r²SCAN predicts that V2Ta3S8 (C2/m, No. 12) has a cell volume per atom of 18.4 Å³ per atom.
HISS gives SnY8Sb3Te4 (R-3m, No. 166) a D(E) averaged from about 0.4 eV below to about 0.4 eV above EF of 0.279 states/eV per atom.
N12 predicts that Ti2MnF9 (P-3m1) has a largest local magnetic moment (spin contribution) of 4.506 Bohr magnetons.
HISS gives Ru3Ta (P63/mmc, No. 194) a D(E) averaged from about 0.4 eV below to about 0.4 eV above EF of 0.792 states/eV per atom.
GGA-PBEsol gives the (010) surface of Hg3SeTe2 (Imm2, No. 44) (13.6 Å thick film) a surface formation energy of 0.17 J/m^2.
SCAN+rVV10 gives Pt2TaS3Se3 (Cm, No. 8) a D(E) averaged from about 0.2 eV below to about 0.2 eV above EF of 0.465 states/eV per atom.
GGA-PBEsol gives the (11-20) surface of SnAu2Sb (R3m, No. 160) (6.2 Å thick film) a D(E) averaged from about 0.2 eV below to about 0.2 eV above EF of 0.510 states/eV per atom.
r²SCAN predicts that the (110) surface of TiNb2As (I-4) (14.4 Å film) has a work function of 3.47 eV.
HISS gives the (001) surface of KMnO4 (Pnma) (11.1 Å film) a VBM depth below vacuum of 9.29 eV.
r²SCAN gives Te_Pt^0 (site 5 of 5) in PtSeTe (P3m1, No. 156) (simulation box of 45 atoms) a D(E) averaged from about 0.4 eV below to about 0.4 eV above EF of 0.329 states/eV per atom.
BEEF-vdW predicts that v_Ge^0 in CuHfGeSi (P4/nmm, No. 129) (32-site supercell, all Δμ = 0 relative to the elemental phases) (remark: doubtful: it includes the strain energy of another functional's geometry) has a defect formation enthalpy ΔHf of 1.21 eV.
PET-MAD-S 1.6 (machine-learned potential) gives SnGaAg4Au4 (C2, No. 5) a transverse wave speed cT in a polycrystalline solid of 1.081 km/s and a θD^el of 139.4 K.
HSE predicts that the (11-20) surface of CuSr2O2Br (R-3m, No. 166) (4.0 Å thick film) has a calculated VBM–CBM gap of 2.87 eV.
LDA predicts that CaLaCo4Ge4 (P4/mmm) has a D(E) averaged from about 0.2 eV below to about 0.2 eV above EF of 0.756 states/eV per atom.
optB86b-vdW gives a neutral W-on-Nb antisite (site 2 of 2) in TiNb2WAl12 (Cmm2) (48-atom cell) a D(E) averaged from about 0.4 eV below to about 0.4 eV above EF of 0.237 states/eV per atom.
r²SCAN predicts that Pd5Ti2Zr (Imm2, No. 44) has a D(E) averaged from about 0.4 eV below to about 0.4 eV above EF of 0.656 states/eV per atom.
r²SCAN gives the (0001) surface of Cu3YMg3 (P63/m, No. 176) (10.9 Å thick film) a surface formation energy of 1.11 J/m^2.
GGA-PBEsol predicts that Zn_Al in AlWTi2 (P4/mmm, No. 123) (sublattice concentration 1/8) has a D(E) averaged from about 0.4 eV below to about 0.4 eV above EF of 0.700 states/eV per atom.
HSE12s+SOC gives the (11-20) surface of InPdPtLa (R3m, No. 160) (4.6 Å thick film) (remark: doubtful) a D(E) averaged from about 0.2 eV below to about 0.2 eV above EF of 0.362 states/eV per atom.
r²SCAN predicts that Ga_Al (site 2 of 6) in Al6BAs7 (R3m, No. 160) (sublattice concentration 1/24) has a unit cell dimension a of 3.937 angstrom, a unit-cell edge length c of 67.76 angstrom, a ⟨dNN⟩ (dopant site, 4-fold coordination) of 2.437 angstrom and a relative change in volume per atom of -0.019 %.
HSE12 gives GaZnAg6 (P4/mmm, No. 123) a D(E) averaged from about 0.4 eV below to about 0.4 eV above EF of 0.231 states/eV per atom.
r²SCAN predicts that MgRb2HF3 (Immm, No. 71) has a calculated VBM–CBM gap of 5.25 eV.
HSE06+BSE gives calcium dioxide (Pa-3, No. 205) a lowest direct exciton binding energy of 2.619 eV, a lowest bright exciton energy of 3.204 eV and a refractive index n at 589 nm with electron-hole interaction of 1.793. As measured, CaO2 (tetragonal, I4/mmm) has a refractive index of 1.895 (at 589 nm).
PBEsol+SOC gives NiErC2 (Amm2, No. 38) a D(E) averaged from about 0.4 eV below to about 0.4 eV above EF of 1.330 states/eV per atom, a largest local magnetic moment (spin contribution) of 2.398 Bohr magnetons and a largest magnitude of the atomic orbital moment μL of 3.241 Bohr magnetons.